Sr2NiV11O22 in Pm by r2SCAN+U => Vzz(Ni) 3.81 ×10²¹ V/m², (Vxx − Vyy)/Vzz at the Ni site 0.62, abs(CQ) for Ni 14.9 MHz, highest ν_NQR(Ni) 7.93 MHz
orthorhombic CuS in Cmcm by r²SCAN => reflectivity at 450 nm 29 %, reflectivity at 550 nm 20 %, reflectivity at 633 nm 12 %, reflectivity at 650 nm 11 %
VTaSe₄ in C2/m by r2SCAN+rVV10 => PDOS(EF) of tantalum 5d orbitals per eV per atom of Ta 0.22, PDOS(EF) of vanadium 3d orbitals per eV per atom of V 0.50, PDOS(EF) of selenium 4p orbitals per eV per atom of Se 0.097
HgTlNaF₆ in P4₂nm by r2SCAN + spin-orbit coupling => spin splitting of the valence band 5 meV, conduction-band spin splitting 0.00 meV
Ga₈Zn₃ in Pm3̄m by r²SCAN => imaginary part of the dielectric constant due to interband transitions at 0.5 eV 146, imaginary part of the dielectric constant due to interband transitions at 0.75 eV 116, imaginary part of the dielectric constant due to interband transitions at 1 eV 65, imaginary part of the dielectric constant due to interband transitions at 1.25 eV 68, imaginary part of the dielectric constant due to interband transitions at 1.5 eV 45, imaginary part of the dielectric constant due to interband transitions at 2 eV 23
Pd₅Sb in C2/m by r²SCAN => bulk resistivity times mean free path along the axis where the product is largest 14.5 ×10⁻¹⁶ Ω m²
SrCs₆I₈ in R3̄ by r2SCAN+rVV10 => average Bader volume of Cs 40.1 Å3, average Bader volume of Sr 20.5 Å3, average Bader volume of I 57.9 Å3
YScCmSbO₇ in Imma by r²SCAN => ΔHf -3.16 eV/atom
GaAgBa₂Se₅ in Cmc2₁ by r2SCAN+rVV10 => energy spacing of the two uppermost valence bands 0.09 eV
Ba₆ON₂F₃ in C2/m by r²SCAN => ΔHf -2.27 eV/atom
K2TaBr6 in P21/c by r2SCAN+rVV10 => Vzz(K) 0.55 ×10²¹ V/m², (Vxx − Vyy)/Vzz at the K site 0.62, abs(CQ) for K 0.802 MHz, highest ν_NQR(K) 0.426 MHz, Vzz(Ta) 22.6 ×10²¹ V/m², (Vxx − Vyy)/Vzz at the Ta site 0.82
EuFr₂Cl₄ in I4/mmm, europium-151 Mössbauer spectra by r2SCAN+rVV10 => δIS (Eu, rel. to EuF₃) -13.0 mm/s, Eu quadrupole coupling constant -1.90 mm/s, Vzz(Eu) -1.51 ×10²¹ V/m², (Vxx − Vyy)/Vzz at the Eu site 0.00
Zn₈Pd₃ in C2/m by r²SCAN => average Bader volume of Pd 17.6 Å3, average Bader volume of Zn 12.5 Å3
ZrNi4Au in F-43m by r²SCAN => absorption cross section per unit volume of a small sphere in water from 400 to 700 nm 16 μm²/μm³, absorption cross section per unit volume of a small sphere in water from 700 to 1350 nm 3.3 μm²/μm³
Pt₃La₆C in P2₁/c by r²SCAN => bulk resistivity times mean free path along the axis where the product is largest 49.5 ×10⁻¹⁶ Ω m²
Pt₂SrGeSi in P4/nmm by r²SCAN => real part of the relative permittivity at 633 nm -7.6, imaginary dielectric function ε2(633 nm) 13